We ran HSE06 on a near-interfacial germanium vacancy in a SiO2/Si0.75Ge0.25 heterostructure ((110) orientation, Si0.75Ge0.25 strained to match Si) (4.6 Å from interface 2 on the Si0.75Ge0.25 side, site with 4 Si neighbors) (remark: one site in one model; shallow levels aren't counted; the defect moves or rebonds away from this site) and found that its stable charge state q at EF = EV (Si0.75Ge0.25) is 1 e and its stable charge q at the Si0.75Ge0.25 conduction-band edge Fermi level position is -2 e.